We ran rev-vdW-DF2 on CH2CH adsorbed on Co/Si-terminated CoSi(100) (remark: this method missed its lab check) and found that its formation energy with CH4(g) and H2(g) as reference states is 1.40 eV.
When Ru(cyclo[CH2CHCHCHCHCH])(PhEt) adsorbed on Ru(10-15) (PhEt: ethylbenzene) is calculated with RPBE//rev-vdW-DF2 (remark: the same calculation in rev-vdW-DF2 missed its lab check; some starts fell apart, so it may be short-lived), the formation energy E_f with respect to solid ruthenium and gaseous CH4 and H2 is 15.01 eV.
We ran DD-PBE0 on Cl interstitial in amorphous Ga2O3 (form at this site for q = -1: chloride ion, bonds: Cl–Ga 2.38 Å and Cl–Ga 2.54 Å, E_C − E_F = 0 eV, reference: ½Cl2) (remark: a learned potential made the glass; not checked against measurements; one site in one model) and found that its defect formation energy E^f[X^q] for q = -1 is -1.92 eV.
When an O vacancy near the interface of amorphous SiO2 on amorphous InGaZnO4 (model 2) (3.4 Å into the amorphous InGaZnO4 from interface 2, at a site bonded to 1 Ga + 1 In + 1 Zn, Fermi level at the VBM of amorphous InGaZnO4, against O2 molecules) is calculated with HSE (remark: one site in one model; includes a wider rearrangement of the stack; a lower structure may be missing; not checked against measurements), the E^f (q = +2) is -0.50 eV.